Calculated properties

We ran r2SCAN on orthorhombic Al1 Co1 Nb1 in Pnma, orthorhombic and found that its formation enthalpy is -0.38 eV/atom. When orthorhombic Co3 Cr1 Fe1 Rh1 Si2 in Pmm2, orthorhombic is calculated with r2SCAN, the formation enthalpy is -0.41 eV/atom. When orthorhombic Hf1 Mo9 N6 W2 in Imm2, orthorhombic is calculated with r2SCAN, the volumetric mass density is 11.30 g/cm^3, the energy above the lowest-energy combination of other phases is 151 meV per atom, the atomisation energy per atom is 6.05 eV/atom and the N(EF) is 0.46 per eV per atom. When orthorhombic calcium hafnate(0 0 1) surface (slab: large) is calculated with the study of adsorption in HSE06 (starting from r²SCAN's structures), the E_ads of OH (HSE06) is 1.14 eV. We ran r²SCAN+rVV10 on K2VSbS5 in P21/m and found that its shear elastic modulus is 8 GPa and its Young's modulus E is 21 GPa. When spinel-type lithium molybdate is calculated with HSE06, the theoretical min. direct gap is 5.50 eV. We ran r2SCAN on orthorhombic Au8 Ba3 Pt7 in Cmmm, orthorhombic and found that its magnetic moment per atom is 0.00 μ_B/atom. We ran r²SCAN, for its lowest face on cubic silica (SiO2) in Ia-3d, cubic and found that its specific surface energy is 0.72 J m⁻² and its surface IP is 8.55 eV. When RbAu(OH)4 in C2/m is calculated with r²SCAN+rVV10, the volumetric mass density is 5.07 g/cm^3, the energy above the lowest-energy combination of other phases is -35 meV per atom and the atomisation energy per atom is 3.59 eV/atom. We ran r2SCAN on cubic Fe6 Mn1 Si1(2 1 1) surface in Pm-3, cubic and found that its WF is 4.23 eV. We ran r²SCAN+rVV10 on monoclinic Bi3 Ga1 S6 in P21/m, monoclinic and found that its volume per atom is 23.7 Å^3/atom. When interstitial H in Zn2TiO4 in I-42d is calculated with r²SCAN, against HSE06's band edges, the EC − ED is 1.17 eV, the energy separation between the deepest defect level and the nearest band edge is 1.17 eV and the formation energy of H_i⁺ at the VBM relative to H2 gas is -2.13 eV.